DFT-PBEsol predicts that the band of the scissor of CH2 bonded to C and Ru (mixed with the C-C stretch of CH2 bonded to C and Ru; 2 modes per cell) at the reacting site after the step Ru(dmbd)(CO)3 → Ru(dmbd)(CO)2* + CO* (dmbd = 2,3-dimethylbutadiene) on clean W(110) (lateral cell size 1.1 nm²) (remark: not checked against measurements; the product may have lower forms) has an infrared intensity per cell for polarization perpendicular to the surface of 0.0 km/mol.

r²SCAN+rVV10 predicts that the band of the symmetric C-H stretch of CH3 bonded to Al (2 modes per cell) at the reacting site after the step Si-H* + AlMe3 → Si-AlMe2* + CH4 on H-saturated Si(100)-2×1 (two H per dimer, one on each Si) (lateral cell size 1.2 nm²) (remark: not checked against measurements; the product may have lower forms) has an infrared intensity per cell for polarization perpendicular to the surface of 3.8 km/mol.

r²SCAN+rVV10 gives the band of the W-F stretch of F bonded to W (one mode per cell) at the reacting site after the step WF4* → WF3* + F* (earlier: WF6 dissociates at its bond to F, then the fragment gives F to the face) on bare Ru(0001) (1.0 nm² cell) (remark: not checked against measurements; the product may have lower forms) an infrared intensity per cell for polarization perpendicular to the surface of 100 km/mol.

r²SCAN+rVV10 predicts that the band of the bend of OH bonded to Si (mixed with the motion of the slab's own bonds; the lower in wavenumber of 2 such; one mode per cell) at the reacting site after the step O-SiMe3* + ZnEt2 → O-ZnEt* + SiMe3Et (earlier: SiMe3(NMe2) binds at O-H and loses NMe2 as HNMe2) on OH-terminated α-cristobalite SiO2(101) with 4.9 single Si-OH groups per nm² (lateral cell size 1.6 nm²) (remark: not checked against measurements; the product may have lower forms; less sure, as it couples to atoms that were held) has an infrared intensity per cell for polarization perpendicular to the surface of 30 km/mol.

rev-vdW-DF2 gives the band of the bend of OH bonded to two Hf (the 3rd highest in wavenumber of 3 such; 2 modes per cell) at the reacting site after the step N-H* + MoO2Cl2 → N-MoO2Cl* + HCl on aminated monoclinic HfO2(001) with surface densities of 3.8 bridging NH2/nm² and 3.8 bridging OH/nm² (lateral cell size 1.1 nm²) (remark: not checked against measurements; the product may have lower forms) an infrared intensity per cell for polarization perpendicular to the surface of 32 km/mol.

r²SCAN+rVV10 gives the band of the antisymmetric N-H stretch of weakly hydrogen-bonded NH2 bonded to Hf and Si (one mode per cell) at the reacting site before the step N-Hf(NH2)(NMe2)2* + NH3 → N-Hf(NH2)2(NMe2)* + HNMe2 (earlier: Hf(NMe2)4 binds at N-H and loses NMe2 as HNMe2, then NH3 replaces the grafted group's NMe2 with NH2, releasing HNMe2) on (0001) surface of β-Si3N4 bearing 6.0 NH2 and 6.0 NH per square nanometer (lateral cell size 1.5 nm²) (remark: not checked against measurements) an infrared intensity per cell for polarization perpendicular to the surface of 0.3 km/mol.

r²SCAN+rVV10 gives the band of the symmetric C-H stretch of CH3 bonded to C (2 modes per cell) at the reacting site after the step O-AlMe(OiPr)* + H2O → O-Al(OH)(OiPr)* + CH4 (earlier: AlMe2(OiPr) monomer binds at O-H and loses Me as CH4) on amorphous InGaZnO4 with 6.9 OH per nm² (1.2 nm² cell) (remark: not checked against measurements; one small patch, and a learned potential made the glass; the product may have lower forms) an infrared intensity per cell for polarization perpendicular to the surface of 6.7 km/mol.

r²SCAN+rVV10 predicts that the band of the symmetric Si-C stretch of CH3 bonded to Si (mixed with the Al-N stretch of NH bonded to Al and Si; Si-N stretch of NH bonded to Al and Si; the lower in wavenumber of 2 such; one mode per cell) at the reacting site after the step N-H* + SiMe3(NMe2) → N-SiMe3* + HNMe2 on AlN(10-10) with 1 ML NH2 atop surface Al and 1 ML H atop surface N (one per site) (lateral cell size 0.9 nm²) (remark: not checked against measurements; the product may have lower forms; less sure, as it couples to atoms that were held) has an infrared intensity per cell for polarization perpendicular to the surface of 3.7 km/mol.

rev-vdW-DF2 predicts that the band of the antisymmetric deformation of CH3 bonded to Pt (6 modes per cell) at the reacting site after the step Pt(MeCp)Me3 → C9H15Pt* + H* (Pt(MeCp)Me3 dissociates at a C-H bond of the ring's methyl) on iridium(111) carrying a quarter monolayer of oxygen in fcc hollows, (2×2) (lateral cell size 1.0 nm²) (remark: not checked against measurements; the product may have lower forms) has an infrared intensity per cell for polarization perpendicular to the surface of 7.0 km/mol.

rev-vdW-DF2 gives the band of the skeletal bend at C bonded to O and W (mixed with the skeletal bend at W bonded to five C and four Mo; skeletal bend at C bonded to three Mo, O and W; 3 modes per cell) at the reacting site after the step W(CO)6 → W(CO)5* + CO* on clean Mo(110) (lateral cell size 1.1 nm²) (remark: not checked against measurements; the product may have lower forms) an infrared intensity per cell for polarization perpendicular to the surface of 15 km/mol.

r²SCAN+rVV10 gives the band of the Mo-O stretch of O bonded to Mo (one mode per cell) at the reacting site after the step MoO2Cl2 → MoO2Cl* + Cl* on p(2×2) asymmetric-dimer phase of bare Ge(100) (lateral cell size 1.3 nm²) (remark: not checked against measurements; the product may have lower forms) an infrared intensity per cell for polarization perpendicular to the surface of 0.6 km/mol.

rev-vdW-DF2 predicts that the band of the antisymmetric Mo-O stretch of O bonded to two Al and Mo (mixed with the skeletal bend at Al bonded to six O; 2 modes per cell) at the reacting site after the step O-H* + (O)2MoF4* → (O)3MoF3* + HF (earlier: MoF6 binds at O-H and loses F as HF, then the grafted group loses F as HF to another O-H) on surface-hydroxylated α-Al2O3(0001) with bridge-bonded OH at an areal density of 15.3 nm⁻² (lateral cell size 1.4 nm²) (remark: not checked against measurements; the product may have lower forms; less sure, as it couples to atoms that were held) has an infrared intensity per cell for polarization perpendicular to the surface of 5.0 km/mol.